Calculated properties

When N substituting for O, with H added, near the a-HfO2/a-In3GaZn2O8 interface (0.5 Å into the amorphous In3GaZn2O8 from interface 1) is calculated with r2SCAN meta-GGA (remark: one site in one model; includes a wider rearrangement of the stack; the passivant doesn't stay bonded at the defect; not checked against measurements), the Eb(H) referenced to H interstitial 6.3 Å inside a-In3GaZn2O8, bound > 0, EF = EV of a-In3GaZn2O8 is -0.42 eV.